Computed values

hybrid DFT (HSE06) run on B3N2P (C222, No. 21) finished: calculated minimum direct band gap = 2.410 eV
hybrid DFT (HSE06) run on InAl3P3Bi (P3m1, No. 156), at 4.5 GPa (remark: doubtful) finished: calculated minimum direct band gap = 0.385 eV
HSE12 run on LiInAs (P-3m1, No. 164), on the lattice of LiInP finished: calculated minimum direct band gap = 1.378 eV
DFT-PBEsol run on Ga4C2SSe (I-4) finished: calculated minimum direct band gap = 1.340 eV